Calculated properties

Q: What does DFT-r2SCAN give for PbFCl-type LaSeF (P4/nmm)?
A: The G is 41 GPa and the elastic modulus (E) is 107 GPa.

Task: estimate the DFT-r2SCAN result for Ca2Rh12Ge7 (P-6).
Answer: E_form -0.7 eV/atom

Task: estimate the DFT-r2SCAN result for Sc2ZnAl3Ge4 (Pm).
Answer: G 48 GPa and elastic modulus (E) 120 GPa

Q: What does r2SCAN+rVV10 give for PtIn6Ge2O9 (Fm-3m)?
A: The G is 57 GPa and the elastic modulus (E) is 152 GPa.